1. YSc₂InN (P4/mmm): DFT (r2SCAN) enthalpy of formation -1.2 eV atom⁻¹
2. Na3Pd3RhO8 (C2/m): DFT (r2SCAN) enthalpy of formation -1.0 eV atom⁻¹
3. La₄Rh₃Pd (Pmm2): DFT (r2SCAN) enthalpy of formation -0.8 eV atom⁻¹
4. DyWB₄ (Pbam): DFT (r2SCAN) enthalpy of formation -0.7 eV atom⁻¹